monoclinic LuYSrF8 [C2/m] was studied in PET-MAD-S 1.6 (machine-learned potential) (remark: doubtful: the cells may differ in a second way, such as a distortion that only some of them made, so their differences needn't come from the stated change), where its E − E(C2 ordering) equals -2.358 meV/atom. monoclinic AlCoCl6 [C2/c] was studied in SevenNet-l3i5 (machine-learned potential) (remark: doubtful: it includes the strain energy of another functional's geometry), where its E − E(C2 ordering) equals -8.107 meV/atom. Within DFT-LDA, Cu4Ag2Al9 [P-1] (remark: doubtful: it includes the strain energy of another functional's geometry) is found to have an E − E(C2 ordering) of -0.138 meV/atom. Within DFT (PBEsol), monoclinic ZnCdMgSe2S [P21] is found to have an E − E(C2 ordering) of -1.687 meV/atom. orthorhombic Sn2Hg2AsSb3 [Fmm2] was studied in MS-PBEl (remark: doubtful: it includes the strain energy of another functional's geometry), where its E − E(C2 ordering) equals 11.55 meV/atom. Within B3LYP, triclinic Al2Ga2PSb3 [P1] (P1-type order, 42% pairs of dissimilar atoms) (remark: doubtful: it includes the strain energy of another functional's geometry) is found to have an E − E(C2 ordering) of 9.492 meV/atom. Within HSE06 hybrid DFT, triclinic AlGaBAs2P [P1] (P1-type order, 50% pairs of dissimilar atoms) is found to have an E − E(C2 ordering) of -0.563 meV/atom.